Calculated properties

1. dissociation of adsorbed MoOCl₃ into adsorbed MoOCl₂ and Cl on CH₃-precovered Mo(110) (7.1 CH₃ per nm²), A = 1.12 nm²: optB88-vdW//rev-vdW-DF2 (remark: the same calculation in rev-vdW-DF2 missed its lab check on clean surfaces' barriers; the layer rearranges into a higher form than its reference, and a lower one may exist; the barrier may be too high, as the path starts above the reactants' lowest state; the saddle has no imaginary mode on a rigid slab; an earlier saddle may be higher) reaction barrier measured from the adsorbed reactant 1.09 eV
2. surface reaction CH₃C(O)CHC(CH₂)O_ads → CH₂C(O)CHC(CH₂)O_ads + H_ads on single-crystal Ir(100): r2SCAN+rVV10//rev-vdW-DF2 (remark: the same calculation in rev-vdW-DF2 missed its lab check) reaction barrier measured from the adsorbed reactant 0.52 eV
3. dissociation of adsorbed RuCl₄ into adsorbed RuCl₃ and Cl on CH₃-precovered Ru(0001) (5.9 CH₃ per nm²), A = 1.02 nm²: rev-vdW-DF2 (remark: this method missed its lab check on clean surfaces' barriers; the saddle has no imaginary mode on a rigid slab; the layer rearranges into a higher form than its reference, and a lower one may exist) reaction barrier measured from the adsorbed reactant 0.27 eV, apparent activation energy relative to the gas-phase reactant -4.02 eV, transition-state destabilization relative to the clean surface, both energies referenced to the gas (positive = less stable) 1.90 eV
4. dissociation of adsorbed Rh(CH₂CHCH₂)(CO)₂ into adsorbed Rh(CH₂CHCH)(CO)₂ and H on CH₂CHCH₂-precovered Rh(111) (2.0 CH₂CHCH₂ per nm²), A = 1.01 nm²: r2SCAN+rVV10//rev-vdW-DF2 (remark: the same calculation in rev-vdW-DF2 missed its lab check on clean surfaces' barriers; the slab's lower magnetic state isn't used) reaction barrier measured from the adsorbed reactant 0.74 eV, apparent activation energy relative to the gas-phase reactant -2.98 eV, transition-state destabilization relative to the clean surface, both energies referenced to the gas (positive = less stable) 0.23 eV
5. the reaction (EtCp)* → cyclo[C(CHCH3)CHCHCHCH]* + H* on Ni/Si-terminated NiSi(010) (axes b < a < c): r2SCAN+rVV10//rev-vdW-DF2 (remark: the same calculation in rev-vdW-DF2 missed its lab check) reaction barrier measured from the adsorbed reactant 0.74 eV
6. surface reaction Al(CH₃)₃Br* → Al(CH₃)₃* + Br* on aluminum-terminated D023-ZrAl₃(110): r2SCAN+rVV10//rev-vdW-DF2 (remark: the same calculation in rev-vdW-DF2 missed its lab check; only an estimate, as no saddle converged) reaction barrier measured from the adsorbed reactant 0.10 eV
7. reaction AlH(dmap)* → Al(dmap)* + H* on Al-terminated NiAl(100), dmap: 1-dimethylamino-2-propoxide: RPBE//rev-vdW-DF2 reaction barrier measured from the adsorbed reactant 0.33 eV
8. Al(C₂H₅)₂I* → Al(C₂H₅)₂* + I* on Al/Cu-terminated η2-CuAl(001) (axes b < c < a): RPBE//rev-vdW-DF2 (remark: the saddle has no imaginary mode on a rigid slab) reaction barrier measured from the adsorbed reactant 0.36 eV, apparent activation energy relative to the gas-phase reactant -0.34 eV